Simulation summary

| Formula | Space group | Case | Functional | Remark | Base-10 logarithm of the number of vacancies per host atom needed to bind half of the nitrogen atoms at 100 °C | Base-10 logarithm of the number of vacancies per host atom needed to bind half of the nitrogen atoms at 400 °C | Base-10 logarithm of the number of vacancies per host atom needed to bind half of the nitrogen atoms at 800 °C |
|---|---|---|---|---|---|---|---|
| cubic TaC | Fm-3m | N at a vacancy trap on the C sublattice | r²SCAN+rVV10 on rescaled r²SCAN geometries | not checked against measurements | -72.5 | -40.2 | -25.2 |
| NiSi | Pnma | N trapped at a vacancy of Si | PBEsol on rescaled r²SCAN geometries | not checked against measurements | -11.3 | -6.5 | -4.3 |
| orthorhombic TiSi2 | Fddd | N at a vacancy trap on the Si sublattice | r²SCAN+rVV10 on rescaled r²SCAN geometries | not checked against measurements | -16.8 | -9.7 | -6.3 |
| CuAl2 | I4/mcm | N trapped at a vacancy of Cu | PBEsol on rescaled r²SCAN geometries | not checked against measurements | -4.0 | -2.7 | -2.1 |